DFT results

Within PBEsol ΔSCF on r2SCAN+rVV10 geometries, a surface Hf atom (bonded to 6 O, and to O of the adsorbate; 1.3 Å below the adsorbate-free surface's top heavy atom) beside intact adsorbed CO2 on bare monoclinic HfO2(-111) (coverage 0.76 per nm²) (remark: its lab check passed, but had no case like this; less sure for a transition metal in a compound) is found to have a Hf 4f7/2 chemical shift referenced to the substrate's own Hf 4f7/2 line of 0.11 eV.